Computed values

crystal & symmetry & case & theory & remark & formation energy [eV] \\
\hline
Sn$_3$InAu$_2$ & P-6m2 & neutral Sn$_{In}$ center, vs. pure elements, 36 atoms/cell & WC & doubtful: it includes the strain energy of another functional's geometry & -0.1 \\